{"compound": "BaCdO2", "space_group": "R-3m, rhombohedral", "method": "r²SCAN", "mean electron effective mass [m_e]": 0.30}
{"compound": "CaTiV2O8", "space_group": "I-4m2, tetragonal", "method": "MGGAC", "mean electron effective mass [m_e]": 1.20}
{"compound": "Sc2O2S", "space_group": "P-3m1", "method": "PBEsol", "mean electron effective mass [m_e]": 0.78}
{"compound": "NaNCO", "space_group": "R3m, rhombohedral", "system": "at 5 GPa", "method": "PBEsol", "mean electron effective mass [m_e]": 0.62}
{"compound": "Zn2PBr", "space_group": "P-4m2, tetragonal", "method": "TASK", "mean electron effective mass [m_e]": 0.35}
{"compound": "CaGa2Se2Te2", "space_group": "C2, monoclinic", "method": "PBEsol+D3(BJ)", "remark": "doubtful", "mean electron effective mass [m_e]": 0.27}
{"compound": "FrAlTe2", "space_group": "P63/mmc, hexagonal", "method": "PBEsol", "mean electron effective mass [m_e]": 0.30}
{"compound": "La5YO9", "space_group": "P3m1, trigonal", "method": "r²SCAN", "remark": "doubtful", "mean electron effective mass [m_e]": 1.46}
{"compound": "YInN2", "space_group": "P3m1, trigonal", "method": "PBEsol", "mean electron effective mass [m_e]": 0.12}
{"compound": "HfSnGe2O8", "space_group": "C2/m, monoclinic", "method": "r²SCAN", "mean electron effective mass [m_e]": 0.31}
{"compound": "K2Be2PAs", "space_group": "P-6m2", "method": "r²SCAN", "mean electron effective mass [m_e]": 0.45}
{"compound": "YInCO", "space_group": "R-3m", "method": "HSE12", "mean electron effective mass [m_e]": 0.30}
{"compound": "Ga2B3P5", "space_group": "Imm2", "method": "r²SCAN", "mean electron effective mass [m_e]": 0.31}
{"compound": "LaBiAl2O6", "space_group": "Imm2", "method": "r²SCAN", "mean electron effective mass [m_e]": 0.39}
{"compound": "Ra2YBiO6", "space_group": "C2/m, monoclinic", "method": "LDA", "remark": "doubtful", "mean electron effective mass [m_e]": 0.47}
{"compound": "Sc2InYN4", "space_group": "Cmmm, orthorhombic", "method": "TM", "mean electron effective mass [m_e]": 0.30}
{"compound": "NaAlTe2", "space_group": "P-3m1, trigonal", "method": "BEEF-vdW", "mean electron effective mass [m_e]": 0.34}
{"compound": "InB3As2Sb2", "space_group": "C2, monoclinic", "method": "HSE06", "mean electron effective mass [m_e]": 0.22}
{"compound": "Na2InSbI6", "space_group": "R3, rhombohedral", "method": "TASK", "mean electron effective mass [m_e]": 0.68}
{"compound": "Na3AuTe2", "space_group": "R-3c, rhombohedral", "method": "r²SCAN+D4", "mean electron effective mass [m_e]": 0.32}
{"compound": "TlTeS", "space_group": "P1", "method": "rev-vdW-DF2", "mean electron effective mass [m_e]": 0.21}
{"compound": "Mg3CdHg2S6", "space_group": "C2/m", "method": "r²SCAN", "remark": "doubtful", "mean electron effective mass [m_e]": 0.43}
{"compound": "Y2Se2Te", "space_group": "Immm", "method": "r²SCAN", "mean electron effective mass [m_e]": 0.41}
{"compound": "FrNa2AsO4", "space_group": "I-42m", "method": "PBEsol", "mean electron effective mass [m_e]": 0.37}
{"compound": "LaAlSb2S6", "space_group": "R3m, rhombohedral", "method": "r²SCAN+D3(BJ)", "mean electron effective mass [m_e]": 0.37}
{"compound": "AlGeTe3", "space_group": "P-31m", "method": "optB86b-vdW", "remark": "doubtful", "mean electron effective mass [m_e]": 0.10}
{"compound": "RbSnP", "space_group": "P3m1, trigonal", "method": "LAK", "mean electron effective mass [m_e]": 0.16}
{"compound": "ordered HfGe0.25Sn0.75", "space_group": "P-43m, cubic", "method": "HSE06", "mean electron effective mass [m_e]": 1.44}
{"compound": "NaTlAg2Te2", "space_group": "P-3m1", "method": "r²SCAN", "mean electron effective mass [m_e]": 0.09}
{"compound": "ScBiV2O8", "space_group": "I-4m2, tetragonal", "method": "PBEsol", "mean electron effective mass [m_e]": 1.30}
{"compound": "Mg2CdZnTe4", "space_group": "Amm2", "method": "r²SCAN-L", "mean electron effective mass [m_e]": 0.17}
{"compound": "Rb2Mg2PSb", "space_group": "P4mm, tetragonal", "method": "PBEsol", "mean electron effective mass [m_e]": 0.17}